DFT results

According to DFT-r2SCAN, HfTi<sub>3</sub>N<sub>2</sub> (No. 38) (species: Fe) has a driving force (−ΔE) for reaction with solid Fe of 0.33 eV per Fe atom and a first-stage gravimetric Fe uptake capacity of 16.0 %.